r2SCAN gives dissolved Re in Nb4N3 (I4/mmm) (rich limits set by the pure elements or spontaneous vacancies, ignoring other compounds) (remark: this method missed its lab check) an equilibrium activation energy Q for diffusion via Nb vacancies in the Nb-rich limit, measured from its lowest-energy site of 5.18 eV and an equilibrium activation energy for diffusion by the Nb vacancy mechanism, relative to its most stable site (N-rich limit) of 3.55 eV.
r2SCAN gives Ir dissolved in NbSi2 (P6_222, no. 180) (chemical potentials bounded by the elemental phases or spontaneous vacancy formation, competing compounds not considered) (remark: this method missed its lab check; this route is in doubt) an equilibrium activation energy Q for diffusion via Nb vacancies in the Nb-rich limit, measured from its lowest-energy site of 9.27 eV and an equilibrium activation energy for diffusion by the Nb vacancy mechanism, relative to its most stable site (Si-rich limit) of 6.92 eV.